Compound  Case  Method  Remark  Result
orthorhombic-phase (100) Hf₀.₅Zr₀.₅O₂ on top of a-SiO₂  added Al atom (bonded to 5 O at 1.77 to 2.02 Å; 1.5 Å into the orthorhombic Hf0.5Zr0.5O2 from the interface) at an O vacancy with 2 Al in place of Hf and Zr beside it (charge +2; 1.2 Å into the orthorhombic Hf0.5Zr0.5O2 from the interface) in a stack  HSE06 ΔSCF  atoms' shifts narrowly missed their lab check; one small model of the interface; the alloy is an ordered stand-in  core-level Al 2p binding energy (from the valence band maximum of orthorhombic Hf0.5Zr0.5O2, calibrated to one measured line) 72.34 eV
amorphous HfO₂ film with Ti₃AlC(001) top and bottom electrodes  Al atom (bonded to 1 O at 1.93 Å and 7 Ti at 2.74 to 3.10 Å; 3.1 Å from the defect's centre; in the electrode's outer plane) at a Ti vacancy (in the electrode's outer plane) in a stack  PBEsol ΔSCF on r2SCAN geometries  atoms' shifts narrowly missed their lab check; one small model of the interface; the stack's own moments are left out  core-level Al 2p binding energy (from the Fermi level, calibrated to one measured line) 72.77 eV
amorphous Al2O3 between TiN(001) electrodes with 5.2 more O per nm²  Al atom (bonded to 4 O at 1.70 to 1.79 Å; bonded to the added O; 2.8 Å into the amorphous Al2O3 from the electrode's outer plane) at interstitial O (1.7 Å into the amorphous Al2O3 from the electrode's outer plane) in a stack  r2SCAN ΔSCF  atoms' shifts narrowly missed their lab check; one small model of the interface; the stack has a lower, rebuilt form; includes a wider rearrangement of the stack; atoms move off their sites; the oxide's binding energies are probably too high  core-level Al 2p binding energy (from the Fermi level, calibrated to one measured line) 73.37 eV